Relaxed structures from a DFT study of Se on Si's site at the 30° Shockley partial in Si (Fd-3m)

They can include metastable forms and reference structures, such as a clean host or a free molecule. Learned potentials proposed many of the starting structures, and made any amorphous part.

The defect in the dipole's cell (SeSi575), relaxed in r2SCAN:
576
Lattice="20.5541 -18.8822 0.9265 19.5229 18.8822 -0.7957 0 0 15.3992" pbc="T T T"
Si 11.991 9.031 -0.316
Si 27.568 9.815 -0.264
Si 25.379 6.675 -0.174
Si 25.36 9.021 -0.182
Si 14.231 9.812 -0.2
Si 14.257 12.18 -0.18
Si 16.548 3.532 -0.081
Si 23.223 3.537 -0.063
Si 16.497 5.889 -0.148
Si 23.168 5.887 -0.121
Si 18.722 6.669 -0.12
Si 18.704 9.025 -0.137
Si 20.928 9.808 -0.133
Si 20.938 12.164 -0.105
Si 23.158 12.948 -0.131
Si 16.5 12.954 -0.115
Si 23.194 15.304 -0.066
Si 21.016 2.743 -0.039
Si 16.56 15.313 -0.044
Si 18.803 16.107 -0.018
Si 12.38 -0.413 0.142
Si 18.916 -0.396 0.086
Si 14.551 0.388 0.071
Si 21.12 0.389 0.068
Si 12.423 -2.781 0.266
Si 25.762 -2.741 0.263
Si 28.089 -6.656 0.408
Si 10.29 -6.038 0.433
Si 10.285 -3.729 0.436
Si 30.324 -5.831 0.51
Si 30.326 -3.437 0.452
Si 8.051 -6.733 0.557
Si 5.878 -2.776 0.671
Si 32.599 -2.713 0.827
Si 5.953 -0.395 0.848
Si 3.789 0.409 0.938
Si 39.554 -0.407 1.062
Si 37.365 0.399 1.111
Si 4.067 2.764 1.159
Si 6.334 3.53 1.242
Si 32.829 -0.366 1.269
Si 6.378 5.895 1.319
Si 33.198 3.613 1.391
Si 31.055 2.803 1.486
Si 33.159 5.948 1.457
Si 8.627 6.648 1.52
Si 28.693 6.702 1.587
Si 28.694 9.048 1.637
Si 10.876 9.842 1.582
Si 9.186 -0.627 1.717
Si 10.949 2.693 1.681
Si 13.134 5.88 1.682
Si 26.497 5.901 1.743
Si 15.355 9.032 1.738
Si 13.172 3.516 1.764
Si 26.543 3.553 1.79
Si 19.839 5.882 1.814
Si 15.365 6.669 1.761
Si 22.055 6.667 1.804
Si 22.034 9.018 1.789
Si 17.588 9.811 1.785
Si 24.25 9.798 1.752
Si 24.253 12.147 1.776
Si 17.606 12.17 1.813
Si 19.836 12.953 1.829
Si 28.827 -0.372 1.942
Si 24.482 0.395 1.948
Si 17.677 2.744 1.867
Si 24.347 2.744 1.865
Si 19.893 3.528 1.874
Si 19.887 15.31 1.9
Si 22.113 16.106 1.883
Si 15.598 -0.401 2.044
Si 22.275 -0.397 1.983
Si 11.246 0.366 2.038
Si 17.802 0.392 2.008
Si 17.976 -16.114 2.078
Si 20.199 -15.318 2.069
Si 20.247 -12.961 2.144
Si 20.182 -3.533 2.117
Si 15.727 -2.755 2.13
Si 22.4 -2.75 2.125
Si 15.843 -12.152 2.187
Si 22.475 -12.177 2.164
Si 15.832 -9.805 2.22
Si 22.491 -9.817 2.196
Si 18.046 -9.023 2.188
Si 24.723 -9.037 2.246
Si 18.02 -6.67 2.178
Si 24.713 -6.674 2.226
Si 13.572 -5.908 2.24
Si 20.237 -5.887 2.171
Si 13.529 -3.555 2.192
Si 26.904 -3.52 2.231
Si 11.392 -9.07 2.341
Si 26.944 -5.884 2.307
Si 9.17 -2.887 2.327
Si 29.13 -2.698 2.315
Si 30.894 0.606 2.256
Si 29.201 -9.85 2.405
Si 11.377 -6.731 2.369
Si 31.45 -6.657 2.467
Si 6.942 -5.961 2.499
Si 6.962 -3.622 2.546
Si 33.698 -5.901 2.662
Si 33.744 -3.534 2.736
Si 7.257 0.363 2.697
Si 36.014 -2.772 2.814
Si 2.718 -0.407 2.857
Si 0.527 0.4 2.908
Si 36.293 -0.417 3.03
Si 34.128 0.386 3.122
Si 7.479 2.705 3.15
Si 34.223 2.763 3.288
Si 32.067 6.708 3.408
Si 9.748 3.432 3.538
Se 29.753 3.716 3.504
Si 9.753 5.824 3.479
Si 29.809 6.146 3.546
Si 11.992 9.031 3.535
Si 11.988 6.649 3.58
Si 27.577 9.802 3.583
Si 14.316 2.735 3.73
Si 16.491 5.884 3.702
Si 23.172 5.884 3.728
Si 18.717 6.666 3.731
Si 25.382 6.674 3.677
Si 18.703 9.024 3.712
Si 25.362 9.023 3.667
Si 14.229 9.815 3.651
Si 20.927 9.808 3.717
Si 14.251 12.185 3.675
Si 20.943 12.165 3.743
Si 23.166 12.95 3.716
Si 16.494 12.956 3.74
Si 21.021 2.744 3.807
Si 27.422 2.7 3.785
Si 16.541 3.527 3.771
Si 23.227 3.532 3.785
Si 16.547 15.315 3.816
Si 23.215 15.308 3.779
Si 18.788 16.107 3.838
Si 18.956 -0.395 3.924
Si 25.516 -0.401 3.922
Si 21.161 0.391 3.905
Si 27.693 0.375 3.852
Si 21.28 -16.115 3.989
Si 16.902 -15.312 4.03
Si 23.522 -15.321 4.018
Si 19.058 -2.749 4.031
Si 12.227 -0.431 4.047
Si 14.439 0.385 3.951
Si 16.925 -12.956 4.1
Si 23.579 -12.962 4.093
Si 19.145 -12.17 4.078
Si 19.15 -9.814 4.11
Si 21.373 -9.033 4.118
Si 21.353 -6.676 4.106
Si 16.906 -5.892 4.104
Si 23.578 -5.896 4.135
Si 16.85 -3.539 4.054
Si 23.524 -3.542 4.073
Si 12.416 -2.777 4.123
Si 25.747 -2.752 4.124
Si 25.821 -12.187 4.161
Si 12.511 -9.837 4.236
Si 25.846 -9.819 4.185
Si 14.721 -9.031 4.156
Si 14.695 -6.682 4.153
Si 28.086 -9.038 4.303
Si 28.093 -6.658 4.258
Si 10.245 -5.92 4.29
Si 10.226 -3.558 4.299
Si 30.344 -3.453 4.296
Si 8.046 -6.731 4.406
Si 30.332 -5.841 4.356
Si 5.919 -2.795 4.513
Si 6.133 -0.432 4.635
Si 32.627 -2.73 4.658
Si 3.926 0.391 4.742
Si 30.915 0.584 4.704
Si 32.989 -0.395 5.022
Si 39.493 -0.407 4.952
Si 37.3 0.398 5.016
Si 4.086 2.755 4.999
Si 6.348 3.519 5.076
Si 33.132 3.63 5.208
Si 6.388 5.888 5.16
Si 33.151 5.961 5.325
Si 30.957 2.821 5.413
Si 8.633 6.646 5.365
Si 10.875 9.841 5.434
Si 10.923 2.679 5.546
Si 13.126 5.869 5.536
Si 28.682 6.703 5.522
Si 28.687 9.047 5.498
Si 13.158 3.501 5.618
Si 26.478 5.9 5.607
Si 15.359 6.661 5.611
Si 15.354 9.025 5.586
Si 22.032 9.015 5.639
Si 17.587 9.805 5.634
Si 24.247 9.796 5.602
Si 24.248 12.144 5.629
Si 28.979 -0.363 5.708
Si 17.68 2.745 5.713
Si 24.294 2.742 5.737
Si 19.894 3.528 5.722
Si 26.474 3.556 5.707
Si 19.838 5.882 5.662
Si 22.054 6.663 5.652
Si 17.61 12.165 5.659
Si 19.84 12.952 5.676
Si 19.895 15.31 5.742
Si 22.123 16.107 5.723
Si 15.631 -0.402 5.849
Si 17.827 0.393 5.829
Si 24.439 0.392 5.845
Si 17.961 -16.116 5.944
Si 20.188 -15.317 5.929
Si 22.244 -0.403 5.863
Si 20.24 -12.96 5.998
Si 15.837 -12.152 6.041
Si 22.47 -12.173 6.018
Si 22.49 -9.813 6.047
Si 18.043 -9.024 6.039
Si 18.016 -6.672 6.033
Si 20.233 -5.891 6.024
Si 13.534 -3.559 6.04
Si 20.176 -3.537 5.969
Si 15.732 -2.756 5.971
Si 22.391 -2.754 5.979
Si 11.091 0.347 5.987
Si 15.827 -9.804 6.074
Si 24.724 -9.033 6.097
Si 24.718 -6.669 6.076
Si 13.576 -5.913 6.083
Si 26.92 -3.515 6.077
Si 29.157 -2.694 6.146
Si 11.387 -9.078 6.168
Si 11.379 -6.739 6.168
Si 26.954 -5.881 6.156
Si 29.203 -9.853 6.254
Si 31.445 -6.658 6.322
Si 9.145 -2.877 6.304
Si 6.936 -5.964 6.353
Si 6.944 -3.626 6.424
Si 33.69 -5.896 6.519
Si 33.73 -3.527 6.602
Si 7.093 0.392 6.65
Si 35.993 -2.764 6.675
Si 2.779 -0.405 6.654
Si 0.586 0.399 6.717
Si 36.152 -0.399 6.927
Si 9.143 -0.624 6.96
Si 33.942 0.422 7.038
Si 7.452 2.723 7.019
Si 34.137 2.786 7.14
Si 9.747 5.83 7.332
Si 32.031 6.718 7.269
Si 9.735 3.441 7.393
Si 29.822 3.551 7.368
Si 29.833 5.908 7.393
Si 11.985 6.649 7.432
Si 11.992 9.029 7.384
Si 27.562 9.816 7.433
Si 25.366 6.672 7.535
Si 25.354 9.02 7.519
Si 14.231 9.811 7.498
Si 14.258 12.179 7.519
Si 27.832 0.415 7.643
Si 14.329 2.735 7.577
Si 27.639 2.76 7.579
Si 16.548 3.532 7.619
Si 16.496 5.888 7.552
Si 23.158 5.881 7.583
Si 18.721 6.667 7.581
Si 18.703 9.024 7.564
Si 20.927 9.806 7.568
Si 20.938 12.163 7.595
Si 23.158 12.948 7.568
Si 16.5 12.954 7.584
Si 23.194 15.304 7.633
Si 25.622 -0.4 7.744
Si 20.993 2.739 7.67
Si 23.191 3.53 7.653
Si 16.559 15.313 7.656
Si 18.802 16.107 7.681
Si 21.292 -16.115 7.833
Si 12.38 -0.413 7.84
Si 18.912 -0.399 7.786
Si 14.552 0.388 7.77
Si 21.114 0.386 7.768
Si 16.852 -15.315 7.877
Si 23.533 -15.324 7.858
Si 23.585 -12.964 7.937
Si 19.136 -12.174 7.931
Si 16.841 -3.539 7.906
Si 23.532 -3.536 7.92
Si 19.049 -2.752 7.883
Si 16.913 -12.959 7.955
Si 25.827 -12.194 8.005
Si 19.148 -9.816 7.961
Si 25.848 -9.824 8.032
Si 14.71 -9.034 8.01
Si 21.373 -9.032 7.968
Si 14.683 -6.684 8.006
Si 21.357 -6.675 7.954
Si 16.894 -5.892 7.957
Si 23.583 -5.894 7.985
Si 12.423 -2.782 7.965
Si 25.759 -2.748 7.963
Si 12.495 -9.819 8.091
Si 28.09 -6.663 8.109
Si 10.288 -6.04 8.132
Si 10.285 -3.731 8.134
Si 28.086 -9.043 8.152
Si 30.324 -5.838 8.21
Si 30.329 -3.448 8.152
Si 8.049 -6.733 8.252
Si 5.879 -2.776 8.369
Si 32.599 -2.718 8.529
Si 5.954 -0.394 8.546
Si 3.791 0.409 8.637
Si 39.551 -0.407 8.761
Si 37.36 0.398 8.812
Si 4.071 2.763 8.857
Si 6.338 3.529 8.94
Si 32.819 -0.376 8.977
Si 6.381 5.894 9.018
Si 33.109 3.61 9.115
Si 33.137 5.947 9.173
Si 8.629 6.647 9.22
Si 30.904 2.869 9.331
Si 28.693 6.715 9.31
Si 28.687 9.053 9.329
Si 10.877 9.84 9.283
Si 9.187 -0.628 9.415
Si 10.95 2.693 9.381
Si 13.135 5.879 9.383
Si 26.497 5.896 9.442
Si 15.354 9.032 9.438
Si 13.173 3.516 9.464
Si 26.533 3.544 9.507
Si 19.835 5.881 9.517
Si 15.365 6.669 9.461
Si 22.051 6.665 9.508
Si 22.033 9.017 9.491
Si 17.587 9.81 9.485
Si 24.249 9.8 9.453
Si 24.253 12.148 9.475
Si 17.606 12.169 9.512
Si 19.836 12.954 9.528
Si 28.824 -0.38 9.647
Si 24.469 0.391 9.649
Si 17.668 2.744 9.572
Si 24.336 2.744 9.564
Si 19.881 3.526 9.582
Si 19.888 15.311 9.598
Si 22.114 16.107 9.581
Si 15.596 -0.401 9.744
Si 22.266 -0.401 9.685
Si 11.247 0.366 9.737
Si 17.8 0.391 9.709
Si 17.956 -16.114 9.777
Si 20.186 -15.319 9.767
Si 20.243 -12.962 9.844
Si 20.179 -3.536 9.816
Si 15.726 -2.755 9.83
Si 22.396 -2.753 9.824
Si 15.825 -12.156 9.895
Si 22.473 -12.179 9.864
Si 15.825 -9.808 9.924
Si 22.489 -9.819 9.895
Si 18.041 -9.026 9.888
Si 24.722 -9.04 9.945
Si 18.017 -6.673 9.878
Si 24.71 -6.679 9.926
Si 13.571 -5.907 9.94
Si 20.235 -5.89 9.871
Si 13.528 -3.554 9.892
Si 26.901 -3.529 9.927
Si 11.386 -9.067 10.045
Si 26.942 -5.892 10.006
Si 9.171 -2.888 10.026
Si 29.125 -2.705 10.006
Si 30.887 0.611 9.955
Si 29.202 -9.853 10.105
Si 11.376 -6.729 10.068
Si 31.451 -6.66 10.167
Si 6.943 -5.961 10.197
Si 6.962 -3.621 10.244
Si 33.699 -5.905 10.362
Si 33.746 -3.541 10.436
Si 7.258 0.362 10.396
Si 36.014 -2.773 10.515
Si 2.719 -0.407 10.555
Si 0.529 0.4 10.605
Si 36.291 -0.418 10.731
Si 34.126 0.384 10.822
Si 7.48 2.704 10.849
Si 34.199 2.765 10.991
Si 32.029 6.717 11.116
Si 9.749 3.431 11.237
Si 29.784 3.716 11.227
Si 9.754 5.823 11.179
Si 29.79 6.023 11.239
Si 11.992 9.03 11.236
Si 11.987 6.649 11.281
Si 27.58 9.808 11.283
Si 14.313 2.735 11.433
Si 27.647 2.769 11.427
Si 16.49 5.885 11.404
Si 23.177 5.883 11.428
Si 18.716 6.666 11.432
Si 25.387 6.676 11.376
Si 18.703 9.024 11.413
Si 25.365 9.024 11.365
Si 14.229 9.815 11.352
Si 20.927 9.809 11.417
Si 14.252 12.185 11.375
Si 20.944 12.166 11.442
Si 16.495 12.955 11.44
Si 23.167 12.951 11.416
Si 27.692 0.402 11.545
Si 21.021 2.743 11.51
Si 16.535 3.527 11.475
Si 23.229 3.53 11.488
Si 16.55 15.314 11.514
Si 23.216 15.308 11.478
Si 18.79 16.107 11.537
Si 18.953 -0.395 11.625
Si 25.52 -0.398 11.619
Si 21.156 0.39 11.607
Si 21.283 -16.115 11.68
Si 16.885 -15.313 11.73
Si 23.524 -15.321 11.712
Si 19.058 -2.749 11.731
Si 12.226 -0.43 11.747
Si 14.438 0.385 11.651
Si 16.922 -12.957 11.801
Si 23.581 -12.962 11.791
Si 19.142 -12.171 11.778
Si 19.149 -9.815 11.81
Si 21.373 -9.033 11.817
Si 21.352 -6.676 11.805
Si 16.905 -5.892 11.804
Si 23.578 -5.897 11.835
Si 16.85 -3.539 11.754
Si 23.525 -3.541 11.771
Si 12.416 -2.776 11.823
Si 25.745 -2.745 11.814
Si 25.822 -12.187 11.86
Si 12.511 -9.834 11.939
Si 25.847 -9.82 11.884
Si 14.716 -9.029 11.859
Si 14.695 -6.68 11.853
Si 28.086 -9.04 12.002
Si 28.093 -6.66 11.956
Si 10.245 -5.918 11.99
Si 10.226 -3.556 11.999
Si 30.343 -3.45 11.993
Si 8.046 -6.728 12.106
Si 30.331 -5.839 12.053
Si 5.92 -2.796 12.212
Si 6.133 -0.433 12.335
Si 32.629 -2.733 12.356
Si 3.926 0.391 12.441
Si 30.935 0.608 12.413
Si 39.497 -0.407 12.65
Si 32.988 -0.403 12.72
Si 37.306 0.397 12.712
Si 4.086 2.755 12.696
Si 6.349 3.519 12.774
Si 33.139 3.617 12.939
Si 6.388 5.888 12.859
Si 33.149 5.952 13.013
Si 30.938 2.862 13.054
Si 8.633 6.646 13.065
Si 10.874 9.845 13.133
Si 10.921 2.679 13.247
Si 13.124 5.869 13.237
Si 28.696 6.722 13.201
Si 28.69 9.058 13.202
Si 13.155 3.5 13.32
Si 26.498 5.902 13.298
Si 15.358 6.662 13.312
Si 15.353 9.025 13.287
Si 22.035 9.018 13.337
Si 17.587 9.806 13.334
Si 24.251 9.798 13.301
Si 24.249 12.145 13.329
Si 28.986 -0.356 13.393
Si 17.681 2.746 13.414
Si 24.343 2.749 13.422
Si 19.897 3.528 13.423
Si 26.541 3.553 13.354
Si 19.842 5.882 13.362
Si 22.059 6.666 13.35
Si 17.61 12.165 13.359
Si 19.84 12.953 13.375
Si 19.896 15.31 13.442
Si 22.124 16.107 13.422
Si 15.631 -0.401 13.549
Si 17.826 0.393 13.529
Si 24.444 0.396 13.541
Si 17.977 -16.117 13.629
Si 20.199 -15.317 13.618
Si 22.248 -0.399 13.562
Si 20.245 -12.96 13.694
Si 15.834 -12.152 13.74
Si 22.473 -12.172 13.715
Si 22.492 -9.813 13.745
Si 18.044 -9.023 13.739
Si 18.017 -6.671 13.732
Si 20.234 -5.889 13.724
Si 13.535 -3.557 13.741
Si 20.178 -3.535 13.669
Si 15.732 -2.754 13.671
Si 22.394 -2.752 13.677
Si 11.09 0.347 13.688
Si 15.829 -9.804 13.773
Si 24.725 -9.032 13.796
Si 24.718 -6.669 13.775
Si 13.578 -5.909 13.783
Si 26.918 -3.509 13.772
Si 29.154 -2.686 13.841
Si 11.39 -9.069 13.867
Si 11.381 -6.733 13.869
Si 26.952 -5.877 13.852
Si 29.202 -9.853 13.954
Si 31.445 -6.653 14.021
Si 9.144 -2.876 14.005
Si 6.937 -5.965 14.055
Si 6.945 -3.627 14.125
Si 33.691 -5.895 14.22
Si 33.732 -3.526 14.3
Si 7.092 0.392 14.35
Si 35.997 -2.765 14.373
Si 2.78 -0.405 14.353
Si 0.587 0.399 14.416
Si 36.161 -0.401 14.624
Si 9.142 -0.624 14.661
Si 33.957 0.425 14.729
Si 7.448 2.723 14.72
Si 34.206 2.781 14.824
Si 29.85 3.55 15.05
Si 9.745 5.83 15.033
Si 32.039 6.717 14.96
Si 9.732 3.441 15.094
Si 29.839 5.906 15.076
Si 11.983 6.65 15.131
Si 27.847 0.424 15.333
Si 14.329 2.736 15.277
Si 27.665 2.768 15.267
Si 25.634 -0.392 15.438
Si 21.296 -16.115 15.529
Si 16.899 -15.313 15.568
Si 23.535 -15.324 15.556
Si 16.927 -12.956 15.646
Si 23.585 -12.964 15.635
Si 19.144 -12.17 15.627
Si 16.843 -3.537 15.606
Si 23.536 -3.531 15.619
Si 19.051 -2.749 15.583
Si 25.827 -12.193 15.704
Si 19.153 -9.813 15.659
Si 25.848 -9.823 15.731
Si 14.713 -9.033 15.708
Si 21.376 -9.029 15.667
Si 14.685 -6.683 15.705
Si 21.359 -6.672 15.654
Si 16.896 -5.89 15.656
Si 23.586 -5.89 15.684
Si 12.5 -9.82 15.786
Si 28.086 -9.039 15.851
